Ba2HfSe4 (space group I4/mmm, #139), (100) surface plane, 10.2 Å film | HISS | IP 5.25 eV
ZrTaMo2S8 (space group P-6m2, #187), Se_S (site 1 of 4), 1 in 32 | vdW-DF-C09 | N(E) within ~0.4 eV of EF 0.278 states/eV per atom